RuTi (space group Pm-3m), vacancy-mediated migration of germanium, on the Ti sublattice, in a pair with one Ti vacancy | r2SCAN (remark: not checked against measurements) | solute-vacancy binding energy (positive if they attract) 0.04 eV
HfN (space group Fm-3m), vacancy-mediated migration of gallium, on the N sublattice, in a pair with one N vacancy | optB86b-vdW on r2SCAN geometries (remark: not checked against measurements) | solute-vacancy binding energy (positive if they attract) 0.24 eV
IrO₂ (space group P4₂/mnm), vacancy-mediated migration of zinc, on the Ir sublattice, in a pair with one Ir vacancy | RPBE on r2SCAN geometries (remark: not checked against measurements; a structure wasn't relaxed in its final electronic state) | solute-vacancy binding energy (positive if they attract) 0.02 eV
MoSi₂ (space group I4/mmm), vacancy-mediated migration of gallium, on the Si sublattice, in a pair with one Si vacancy | RPBE on r2SCAN geometries (remark: not checked against measurements; may not be converged with the cell's size) | solute-vacancy binding energy (positive if they attract) -0.09 eV
Mo₂C (space group Pbcn), vacancy-mediated migration of vanadium, Mo-site substitution plus Mo vacancy, a < c < b cell convention | optB86b-vdW on r2SCAN geometries (remark: not checked against measurements; a structure wasn't relaxed in its final electronic state) | solute-vacancy binding energy (positive if they attract) -0.01 eV
Nb₄N₃ (space group I4/mmm), vacancy-mediated migration of titanium, on the Nb sublattice, in a pair with one Nb vacancy | r2SCAN (remark: not checked against measurements) | solute-vacancy binding energy (positive if they attract) 0.01 eV
Ti₂N (space group P4₂/mnm), vacancy-mediated migration of gallium, on the Ti sublattice, in a pair with one Ti vacancy | optB86b-vdW on r2SCAN geometries (remark: not checked against measurements; the host rearranges differently round the pair and the lone vacancy) | solute-vacancy binding energy (positive if they attract) 0.48 eV
CoSi₂ (space group Fm-3m), vacancy-mediated migration of bismuth, on the Si sublattice, in a pair with one Si vacancy | PBEsol on r2SCAN geometries (remark: not checked against measurements; the host rearranges differently round the pair and the lone vacancy) | solute-vacancy binding energy (positive if they attract) 1.58 eV
PtAl₂ (space group Fm-3m), vacancy-mediated migration of gold, on the Al sublattice, in a pair with one Al vacancy | optB86b-vdW on r2SCAN geometries (remark: not checked against measurements) | solute-vacancy binding energy (positive if they attract) 0.03 eV
Mo₃Al (space group Pm-3n), vacancy-mediated migration of antimony, from substitutional Sb on the Mo sublattice plus an Mo vacancy, the most stable pair having Sb on an Al site | r2SCAN (remark: not checked against measurements; the host rearranges differently round the pair and the lone vacancy) | solute-vacancy binding energy (positive if they attract) 1.78 eV
MoC (space group P-6m2), Pd migration by the vacancy mechanism, on C's site, paired with a vacancy of C | PBEsol on r2SCAN geometries (remark: not checked against measurements; the host rearranges differently round the pair and the lone vacancy) | solute-vacancy binding energy (positive if they attract) 0.74 eV
IrSi (space group Pnma), vacancy-mediated migration of aluminum, at a Si lattice site with a paired Si vacancy, cell axes ordered b < a < c | PBEsol on r2SCAN geometries (remark: not checked against measurements) | solute-vacancy binding energy (positive if they attract) 0.07 eV
RhSi (space group Pnma), K migration by the vacancy mechanism, on Si's site, paired with a vacancy of Si, axes b < a < c | optB86b-vdW on r2SCAN geometries (remark: not checked against measurements; the host rearranges differently round the pair and the lone vacancy) | solute-vacancy binding energy (positive if they attract) 1.55 eV
Pd₂Si (space group P-62m), vacancy-mediated migration of antimony, on the Pd sublattice, in a pair with one Pd vacancy | r2SCAN (remark: not checked against measurements; the host rearranges differently round the pair and the lone vacancy) | solute-vacancy binding energy (positive if they attract) 0.43 eV
RhAl (space group Pm-3m), vacancy-mediated migration of lanthanum, on the Rh sublattice, in a pair with one Rh vacancy | RPBE on r2SCAN geometries (remark: not checked against measurements; may not be converged with the cell's size; the host rearranges differently round the pair and the lone vacancy) | solute-vacancy binding energy (positive if they attract) 0.57 eV
TiAl₃ (space group I4/mmm), vacancy-mediated migration of antimony, on the Al sublattice, in a pair with one Al vacancy | r2SCAN (remark: not checked against measurements) | solute-vacancy binding energy (positive if they attract) 0.42 eV
IrAl (space group Pm-3m), vacancy-mediated migration of yttrium, on the Ir sublattice, in a pair with one Ir vacancy | PBEsol on r2SCAN geometries (remark: not checked against measurements; may not be converged with the cell's size) | solute-vacancy binding energy (positive if they attract) 0.41 eV
HfB₂ (space group P6/mmm), vacancy-mediated migration of chromium, on the Hf sublattice, in a pair with one Hf vacancy | PBEsol on r2SCAN geometries (remark: not checked against measurements; may not be converged with the cell's size) | solute-vacancy binding energy (positive if they attract) 0.33 eV
TiSi₂ (space group Cmcm), vacancy-mediated migration of silver, Ti-site substitution plus Ti vacancy, a < c < b cell convention | r2SCAN (remark: not checked against measurements) | solute-vacancy binding energy (positive if they attract) 0.28 eV
HfC (space group Fm-3m), vacancy-mediated migration of sodium, on the Hf sublattice, in a pair with one Hf vacancy | r2SCAN (remark: not checked against measurements) | solute-vacancy binding energy (positive if they attract) 2.40 eV
TiSi (space group Pnma), vacancy-mediated migration of niobium, replacing titanium, paired with a titanium vacancy, with b < c < a | r2SCAN (remark: not checked against measurements) | solute-vacancy binding energy (positive if they attract) 0.11 eV
Ta₂N (space group P-31m), vacancy-mediated migration of antimony, on the Ta sublattice, in a pair with one Ta vacancy | PBEsol on r2SCAN geometries (remark: not checked against measurements; the host rearranges differently round the pair and the lone vacancy) | solute-vacancy binding energy (positive if they attract) 1.31 eV
Ti₅Si₃ (space group P6₃/mcm), vacancy-mediated migration of osmium, on the Ti sublattice, in a pair with one Ti vacancy | RPBE on r2SCAN geometries (remark: not checked against measurements) | solute-vacancy binding energy (positive if they attract) 0.11 eV
Ru2Al3 (space group I4/mmm), Au migration by the vacancy mechanism, on Ru's site, paired with a vacancy of Ru | RPBE on r2SCAN geometries (remark: not checked against measurements) | solute-vacancy binding energy (positive if they attract) 0.26 eV